DFT results

Y₂Ni₆B (111) (Fm-3m), film thickness 8.9 Å / r2SCAN meta-GGA / density of states within about 0.2 eV of the Fermi energy 0.508 states/eV per atom
LaGa₆ (101) (P4/nbm), film thickness 11.8 Å / HSE12s / calculated band gap 0.00 eV
Y₂Sc₄Al₃InN₁₀ (C2/m) / HSE06 hybrid DFT / calculated band gap 2.10 eV
HfGeSi₂O₈ (Cmm2) / DFT (PBEsol) / average electron effective mass 0.43 m₀
MgHfPt₂Bi₂ (Fdd2), niobium at the hafnium position (Nb_Hf), 1 of 4 replaced / HSE06 hybrid DFT (remark: doubtful: it includes the strain energy of another functional's geometry) / substitutional energy 1.89 eV
InAlNSb (P3m1), (11-20) surface, 5.8 Å film / r2SCAN meta-GGA / ionization potential (IP) 4.88 eV
TiTa₄ (R-3m), niobium at the titanium position (Nb_Ti), 1 of 7 replaced / r2SCAN meta-GGA / a 4.664 Å / lattice parameter c 14.24 Å / avg. dopant–NN distance (8 neighbors) 2.835 Å / relative change in volume per atom 0.186 %
AgBC4N4 (P-43m), Al substituting for C, 1 in 16 / HSE06 hybrid DFT / calculated occupied-unoccupied gap 2.617 eV / net magnetic moment of the simulation cell (spin only) 1 μ_B / maximum local spin moment 0.650 μ_B